Computed values

We ran LAK on r²SCAN geometries on a Zn atom (neighbours O at 1.86 and 1.92 Å; nearest metal Ga at 2.70 Å; 1.83 Å from the defect) with the most spin in its sphere at an O vacancy (charge +1; the missing O was bonded to 1 Ga and 2 Zn; nearest metals Zn at 1.8 Å, Ga at 1.8 Å, Zn at 2.3 Å, Zn at 2.6 Å and Zn at 3.2 Å) in non-crystalline InGaZnO<sub>4</sub> (remark: a learned potential made the glass; it may ionize in a larger cell; this form is never the stable one in HSE06) and found that its s-like net spin within the atom's PAW radius is 0.075 electrons, its p-orbital spin population in the atom's PAW sphere is 0.061 electrons and its atomic d spin population ρ<sub>d</sub> within the PAW radius is 0.009 electrons.